DFT results

When the (010) surface of La2ZnPtO6 (P21/c) (11.4 Å film) is calculated with rMS-RPBEl (remark: doubtful: it includes the strain energy of another functional's geometry), the specific surface energy is 1.1 J/m2.
We ran DFT (PBEsol) on hexagonal Ir₆CrMn (P6̄m2) and found that its formation energy is -0.2 eV/atom.